First-principles data

Crystal & Symmetry & System & Method & Remark & γ_surf [J m⁻²] \\
\hline
rhombohedral Tb3Au3GeSb3 & R3c, no. 161 & (01-12) face & DFT (r2SCAN) & - & 0.93 \\
hexagonal Ca3PbO & P63/mmc, no. 194 & (30-31) face & DFT (r2SCAN) & perhaps lowered by a distortion & 0.92 \\
CoGaAl & Pnma & (010) surface, no spin & DFT (r2SCAN) & - & 1.70 \\
monoclinic Cd2Sn2SbAs3 & C2, no. 5 & (111) face & r2SCAN+rVV10 & - & 0.61 \\
cubic CaPt2Sn3 & Pn-3m, no. 224 & (221) face & DFT (PBEsol) & - & 0.89 \\
tetragonal SrLaAlGeO6 & P4mm, no. 99 & (110) face & DFT (PBEsol) & - & 1.46 \\
orthorhombic Ti2CuAuSi2 & Immm, no. 71 & (112) face & DFT (r2SCAN) & - & 1.41 \\
monoclinic MgHf4Nb6Sn4C8 & P2/m, no. 10 & (001) face & DFT (r2SCAN) & - & 0.71 \\
SrLuMgGa2S6F & P312 & (2-1-11) surface & r2SCAN+rVV10 & - & 0.65 \\
orthorhombic HfW2N4 & Pbcn, no. 60 & (110) face & DFT (r2SCAN) & - & 2.67 \\
Cd4Te3S & I-42m & (001) surface & DFT (r2SCAN) & - & 0.39 \\
cubic Mg2Cu3Be & P4332, no. 212 & (110) face & DFT (r2SCAN) & - & 1.48 \\
rhombohedral YOF & R-3m & (0001) surface & DFT (r2SCAN) & - & 0.52 \\
Tl2Mg12Zn12Te13Se13 & P1 & (1-10) surface & DFT (r2SCAN) & - & 0.47 \\
tetragonal Ir2Ga2Sn & P-4c2, no. 116 & (102) face & DFT (r2SCAN) & - & 1.33 \\
triclinic Tl2GeO3 & P-1, no. 2 & (010) face & DFT (r2SCAN) & - & 0.25 \\
SrTa4C4 & I4/m & (120) surface & DFT (PBEsol) & - & 2.30 \\
tetragonal KNi2P4 & I4/mmm, no. 139 & (321) face, treated as non-magnetic & DFT (PBEsol) & - & 0.75 \\
monoclinic RuOsTe4 & P2/m, no. 10 & (110) face & r2SCAN+rVV10 & - & 1.05 \\
monoclinic Ba3FeSi2O8 & C2/m, no. 12 & (310) face & DFT (r2SCAN) & - & 0.78 \\
trigonal IrPd8Au3Sb12 & P-31m, no. 162 & (10-10) face & DFT (r2SCAN) & - & 0.66 \\
tetragonal Nb2Re & I4/mmm, no. 139 & (001) face & DFT (r2SCAN) & - & 3.12 \\
tetragonal ZnIn2SnP4 & I-42m, no. 121 & (110) face & DFT (r2SCAN) & - & 0.76 \\
orthorhombic OsInGa2 & Pmn21, no. 31 & (011) face & r2SCAN+rVV10 & may be polar & 1.60 \\